Q: What does HSE give for VTaC2 [P3]?
A: The DOS near EF (about ±0.4 eV) is 0.344 states/eV per atom.

Task: estimate the GGA-PBEsol result for a Bi-on-Sc substitution (Bi_Sc) (14-fold site) in Sc3GeN [Cmcm] (1 in 18).
Answer: DOS near EF (about ±0.4 eV) 0.672 states/eV per atom

Task: estimate the rVV10 result for a Br-on-Se substitution (Br_Se) (6-fold site) in As8Se3 [R-3m] (1 in 12).
Answer: DOS near EF (about ±0.4 eV) 0.216 states/eV per atom

Q: What does GGA-PBEsol give for a neutral B interstitial in Zr2InC [R-3m] (52-atom cell)?
A: The DOS near EF (about ±0.4 eV) is 0.349 states/eV per atom.

Q: What does HSE give for YPd6Ga4 [P-6m2]?
A: The DOS near EF (about ±0.4 eV) is 0.336 states/eV per atom.

Task: estimate the GGA-PBEsol result for a neutral Sn self-interstitial (Sn_i) in Ba2RuSnO6 [Fm-3m] (30-atom cell).
Answer: DOS near EF (about ±0.4 eV) 0.316 states/eV per atom, spin polarisation near the Fermi level -59.74 %, total spin magnetic moment of the cell 4 μ_B and highest spin moment of any atom 0.897 μ_B

Q: What does r²SCAN give for a neutral Se interstitial in CaLa3Se4 [Cmmm] (32-atom cell)?
A: The DOS near EF (about ±0.4 eV) is 0.434 states/eV per atom.

Task: estimate the GGA-PBEsol result for a Zr-on-Ca substitution (Zr_Ca) in CaCo4P2 [P42/mnm] (1 in 4).
Answer: DOS near EF (about ±0.4 eV) 1.000 states/eV per atom

Task: estimate the r2SCAN+rVV10 result for a Cr-on-Ti substitution (Cr_Ti) in corundum-type Ti2O3 [R-3c] (12.5% Cr) (remark: doubtful: the cells may be in different spin or electronic states, so their differences needn't come from the stated change).
Answer: DOS near EF (about ±0.4 eV) 0.431 states/eV per atom

Task: estimate the r²SCAN result for CaRh3O4 [Pm-3n].
Answer: DOS near EF (about ±0.4 eV) 0.818 states/eV per atom

Task: estimate the BLYP result for a neutral Al-on-Y antisite defect (Al_Y) (17-fold site) in Y3Ru2Al9 [Immm] (28-atom cell) (remark: doubtful: the average over energy may be far from the value at the Fermi level itself, and can even change the other way).
Answer: DOS near EF (about ±0.4 eV) 0.405 states/eV per atom

Q: What does DFT-LDA give for NiCu3Al2 [P3m1]?
A: The DOS near EF (about ±0.4 eV) is 0.521 states/eV per atom.